Computed values

At the r2SCAN level, Sr₃Cu₄Si₄ (space group Immm) shows a smallest silicon–silicon separation d_min of 2.39 Å, a Cu–Si nearest-neighbor distance of 2.41 Å and a Sr–Cu nearest-neighbor distance of 3.17 Å.
At the r2SCAN+U level, Li₂CrCl₄ (space group C2/m) shows an effective mass of holes at an angle of 24° to [10−1] of 4.1 m_e, an effective mass of holes in the b direction of 8.1 m_e and an effective mass of holes at an angle of 13° to [101] of 19 m_e.
According to r2SCAN, Mo₂GaB (space group P6₃/mmc) has a ρλ along the worst axis of 19.8 ×10⁻¹⁶ Ω m².
At the r2SCAN level, Yb₅Pt₂ (space group C2/c) shows a calculated Eg (with SOC) of 0.00 eV.
According to r2SCAN+U, Ba₂ScMoO₆ (space group P4₂/mnm) has a ΔEf of -3.12 eV atom⁻¹.
According to HSE06, C₁₆H₁₁NOS (space group Cc) has a calculated band gap of 3.15 eV.
According to r2SCAN+rVV10, C14H22Cd2N6O12 (space group P-1) has a ratio of bulk to shear moduli (K/G) of 2.56, a longitudinal sound velocity vL of 3.82 km s⁻¹, a shear wave velocity of 1.94 km s⁻¹, a Debye velocity of 2.17 km s⁻¹, a θD of 308 K and a lower limit of lattice thermal conductivity of 0.97 W/m-K.
At the r2SCAN+U shifted to the HSE06 gap level, CaLaCrVO₆ (space group Pc) shows a zero-frequency electronic refractive index of 2.26, an ε∞ of 5.12, a refractive index at 589 nm of 2.37, a static electronic birefringence of 0.080, a birefringence at 589 nm of 0.092 and an Abbe number (νd) of 13.